MnV5O12 in C2
functional: r2SCAN+U
magnetization M: 0.4 Bohr magnetons per atom